With DFT (r2SCAN), we obtain for an O vacancy with added H near the interface of monoclinic HfO₂(001) on amorphous SiO₂ (6.2 Å into the amorphous SiO2 from interface 1) (remark: one site in one model; the passivant doesn't stay bonded at the defect; this method missed its lab check) an O-H bond length, charge state +3 of 0.982 Å, a harmonic O-H stretch wavenumber, charge state +3 of 3442 1/cm, a fundamental O-H stretch frequency (anharmonic), charge state +3 of 3190 1/cm, an O-D stretch frequency in the harmonic approximation, charge state +3 of 2506 1/cm and an anharmonic ν(O-D), q = +3 of 2373 1/cm. Calculations on an O vacancy with added 2 H near the interface of amorphous SiO2 on amorphous InGaZnO4 (5.6 Å into the amorphous SiO2 from interface 2) with DFT (r2SCAN) (remark: one site in one model; the passivant doesn't stay bonded at the defect; its depth differs with its charge; this method missed its lab check) yield an O-H bond length, charge state +4 of 0.967 Å, a harmonic O-H stretch wavenumber, charge state +4 of 3746 1/cm, a fundamental O-H stretch frequency (anharmonic), charge state +4 of 3578 1/cm, an O-D stretch frequency in the harmonic approximation, charge state +4 of 2727 1/cm and an anharmonic ν(O-D), q = +4 of 2637 1/cm. With DFT (r2SCAN), we obtain for a regular Si-Si bond with added OH near the interface of SiO2 on Si0.75Ge0.25(001) strained to Si (1.6 Å into the Si0.75Ge0.25 from interface 1) (remark: one site in one model; this method missed its lab check) an O-H bond length, charge state +1 of 1.012 Å, a harmonic O-H stretch wavenumber, charge state +1 of 2840 1/cm, a fundamental O-H stretch frequency (anharmonic), charge state +1 of 2359 1/cm, an O-D stretch frequency in the harmonic approximation, charge state +1 of 2067 1/cm and an anharmonic ν(O-D), q = +1 of 1825 1/cm. With DFT (r2SCAN), we obtain for Ge_3≡Ge• with added OH near the interface of HfO₂ on Ge(001) (0.4 Å into the Ge from interface 1, the upper (001) face of Ge against HfO2) (remark: one site in one model; the passivant also bonds to other atoms; this method missed its lab check) an O-H bond length, charge state 0 of 1.038 Å, a harmonic O-H stretch wavenumber, charge state 0 of 2338 1/cm and an O-D stretch frequency in the harmonic approximation, charge state 0 of 1702 1/cm. Calculations on a V_O–H complex near the SiO₂/polar GaN interface (5.8 Å into the amorphous SiO2 from interface 1, the Ga face, (0001), of GaN against SiO2) with DFT (r2SCAN) (remark: one site in one model; the passivant doesn't stay bonded at the defect; the defect moves or rebonds away from this site; this method missed its lab check) yield an O-H bond length, charge state +3 of 0.973 Å, a harmonic O-H stretch wavenumber, charge state +3 of 3666 1/cm, a fundamental O-H stretch frequency (anharmonic), charge state +3 of 3492 1/cm, an O-D stretch frequency in the harmonic approximation, charge state +3 of 2669 1/cm and an anharmonic ν(O-D), q = +3 of 2576 1/cm. With DFT (r2SCAN), we obtain for Mg on Ga's site with added H near the interface of Al2O3 on GaN(0001) (0.6 Å into the GaN from interface 1, the Ga face, (0001), of GaN against Al2O3) (remark: one site in one model; this method missed its lab check) an O-H bond length, charge state 0 of 0.973 Å, a harmonic O-H stretch wavenumber, charge state 0 of 3639 1/cm, a fundamental O-H stretch frequency (anharmonic), charge state 0 of 3459 1/cm, an O-D stretch frequency in the harmonic approximation, charge state 0 of 2649 1/cm and an anharmonic ν(O-D), q = 0 of 2553 1/cm.